Compound, Symmetry, Theory, Remark, "E_mix (ref. V3Mo3Si2 and Nb3Mo3Si2, both R32) [meV/atom]"
niobium vanadium molybdenum silicide (Nb5VMo6Si4), "C2, no. 5", DFT-LDA, doubtful: it includes the strain energy of another functional's geometry, 12.11